Calculated properties

Compound, Space group, Case, Functional, Result
orthorhombic Zr-Ga compound ZrGa, Cmcm, -, r2SCAN, density 6.946 g/cm³; mean distance to the nearest neighbour 2.672 Å; lattice constant a 3.941 Å; lattice constant b 10.21 Å; lattice constant c 3.824 Å; mean distance from the Ga site to its 9 nearest neighbours 2.797 Å
monoclinic As4Se2S3, C2/c, "-3.6% strain along [100], no Poisson relaxation", revPBE0, computed smallest direct gap 2.099 eV; median energy of the optical transitions 5.444 eV